First-principles data

crystal	symmetry	case	theory	remark	result
MgVI4	P2/m, #10	-	MS1	-	magnetization M 0.50 Bohr magnetons per atom
Y2PtAl6Ge4	R-3m, #166	silicon replacing germanium (Si(Ge)) (7-fold site), 1-in-16 replacement	PBEsol	-	electronic DOS in a window of about ±0.4 eV centered on the Fermi energy 0.242 states/eV per atom
Hf3SnN2	P63/mmc	neutral Hf vacancy (3-fold site), 36-atom cell	r2SCAN+SOC	-	electronic DOS in a window of about ±0.4 eV centered on the Fermi energy 0.331 states/eV per atom
NiGa5	I4/mcm	-	vdW-DF3-opt2	doubtful	electronic DOS in a window of about ±0.4 eV centered on the Fermi energy 0.275 states/eV per atom
anti-CdI2-type dititanium oxide	-	bismuth replacing titanium (Bi(Ti)), 1-in-18 replacement	GFN1-xTB (tight binding)	doubtful: it relaxed to a cell whose proportions differ from the given one's by over 8%	electronic DOS in a window of about ±0.4 eV centered on the Fermi energy 2.747 states/eV per atom
ZrCo4Pd	F-43m	neutral C interstitial, 24-atom cell, from the pure elements	PBEsol	-	energy of formation 1.36 eV
(100) La3Fe2B2N3 surface	I4/mmm, #139	5.5 Å thick film	PET-OMat-S (machine-learned potential)	-	γ_surf 1.49 J/m2
Sr2Ag	I4/mcm	-	r2SCAN+SOC	-	electronic DOS in a window of about ±0.2 eV centered on the Fermi energy 0.805 states/eV per atom
(110) Mg3La4Ge surface	P4/mmm, #123	8.3 Å thick film	r2SCAN	-	calculated electronic band gap 0.00 eV
Nb3Co	Pm-3n	neutral Nb-on-Co antisite, 32-atom cell, Nb-rich	MS-B86bl	doubtful: it includes the strain energy of another functional's geometry	energy of formation 0.56 eV
(11-20) MgNi2In4 surface	R-3m, #166	10.7 Å thick film	r2SCAN	-	electronic DOS in a window of about ±0.2 eV centered on the Fermi energy 0.487 states/eV per atom
MgCd3S2Se2	R3m	(11-20) surface, 10.5 Å film	AM05	doubtful: it includes the strain energy of another functional's geometry	γ_surf 0.40 J/m2
(010) YTaN2 surface	Pnma, #62	6.4 Å thick film	PBEsol	-	E_vac − EF 3.36 eV
(100) YNiP2 surface	I-4m2, #119	9.4 Å thick film	r2SCAN	-	E_vac − EF 3.93 eV
Ti2Sn	-	(10-10) film, about 8 Å thick, with Si for the outermost Sn	PBEsol	-	electronic DOS in a window of about ±0.2 eV centered on the Fermi energy 1.300 states/eV per atom; spin polarisation near the Fermi level 0.58 %; largest single-site spin moment (m_max) 0.468 Bohr magnetons
HfCuZn	P-6m2	(11-20) surface, 8.6 Å film	r2SCAN+SOC	-	electronic DOS in a window of about ±0.2 eV centered on the Fermi energy 0.928 states/eV per atom
BaSrSe2O8	R-3	N substituting for O (4-fold site), 3.12% N	DD-RSH-CAM	-	calculated energy separation between the highest filled and lowest empty states 5.684 eV; cell spin magnetic moment 1 Bohr magnetons; largest single-site spin moment (m_max) 0.659 Bohr magnetons
Sr2Ag4ZnAl3	P-4m2, #115	neutral strontium vacancy (V(Sr)), periodic cell with 40 atoms	r2SCAN+SOC	-	electronic DOS in a window of about ±0.4 eV centered on the Fermi energy 0.513 states/eV per atom
ZrAgZnSn	Pmmm, #47	-	r2SCAN+rVV10	-	electronic DOS in a window of about ±0.4 eV centered on the Fermi energy 0.333 states/eV per atom
TaNb5As2P4	P1, #1	neutral arsenic-on-niobium antisite defect (As(Nb)) (site 3 of 5), 48-atom host supercell, chemical potentials taken from the elemental phases	r2SCAN	-	energy of formation 4.29 eV
(001) MgH2OCl2 surface	Pnma, #62	11.3 Å thick film	HSE06	-	slab thickness d between the centres of the outermost atoms 11.06 angstrom; min. internuclear distance 0.961 angstrom
AuSb	R-3m, #166	-	HSE06	doubtful: it includes the strain energy of another functional's geometry	ΔHf 0.03 eV per atom
BaMg3	P63/mmc	(0001) surface, 10.7 Å film	PBEsol	-	mean distance to the closest neighbouring atom 3.301 angstrom; slab thickness d between the centres of the outermost atoms 8.585 angstrom; min. internuclear distance 3.138 angstrom
RuCo2Ni2Si10	I4/mmm, #139	tin replacing silicon (Sn(Si)) (next to 2 Co, 2 Ni and 6 Si), Sn doping level: 5%	SG4	doubtful: the cells may differ in a second way, such as a distortion that only some of them made, so their differences needn't come from the stated change	electronic DOS in a window of about ±0.4 eV centered on the Fermi energy 0.301 states/eV per atom